Computed values

Crystal & Symmetry & Case & Method & Remark & Result \\
\hline
MgSe2 & C2/m, monoclinic & - & r2SCAN & doubtful: it relaxed to a cell whose proportions differ from the given one's by over 8% & mean atomic volume 25 Å³/atom \\
Y8IrZn2 & P-1, triclinic & neutral Y-on-Zn antisite defect, 33-atom host supercell & r2SCAN & - & average outward breathing displacement of the defect's nearest neighbours 0.098 Å; largest displacement of a host atom 0.361 Å \\
CrAl & Pnma, orthorhombic & neutral vacancy on the Cr sublattice (next to 8 Al and 6 Cr), 32-atom host supercell, Al-rich regime & BLYP & doubtful: it includes the strain energy of another functional's geometry & E_form 0.2 eV \\
CsAu2As & Cmcm, orthorhombic & - & MACE-MPA-0+D3(BJ) (machine-learned potential) & - & formation energy per atom -0.2 eV per atom \\